Calculated properties

Crystal & Space group & System & Theory & Result \\
\hline
CsAlF4·2H2O & C2/c & n-type carriers & HSE06 + spin-orbit coupling & Seebeck coefficient at 900 K and a carrier concentration of 1e+18 cm⁻³ -547 μV K⁻¹; Seebeck coefficient at 900 K and a carrier concentration of 1e+19 cm⁻³ -350 μV K⁻¹; Seebeck coefficient at 900 K and a carrier concentration of 1e+20 cm⁻³ -166 μV K⁻¹ \\
CsTbS2 (cesium terbium sulfide) & P63/mmc & hole transport & HSE & Seebeck coefficient at 900 K and a carrier concentration of 1e+18 cm⁻³ 759 μV K⁻¹; Seebeck coefficient at 900 K and a carrier concentration of 1e+19 cm⁻³ 561 μV K⁻¹; Seebeck coefficient at 900 K and a carrier concentration of 1e+20 cm⁻³ 364 μV K⁻¹; Seebeck coefficient at 900 K and a carrier concentration of 1e+21 cm⁻³ 180 μV K⁻¹ \\